Simulation summary

Formula & Symmetry & System & lab value & Method & Remark & m_e* [m0] \\
\hline
β-cristobalite silica & I4̄2d & +2% strain along the [001] axis, no transverse cell relaxation & SiO2 (amorphous): electron mass 0.5 m_e (film, tunnelling effective mass, thermally grown thin oxide, Fowler-Nordheim tunnelling) & TASK & - & 0.57 \\
B₃N₂P & I4̄m2 & - & - & GFN1-xTB (tight binding) & - & 1.35 \\
ordered ZnS₀.₅Te₀.₅ & P4̄m2 & - & - & rev-vdW-DF2 & - & 0.11 \\
Al₂GaN₃ & I4/mmm & +2% axial strain in the [100] direction & - & revTPSS & doubtful & 0.36 \\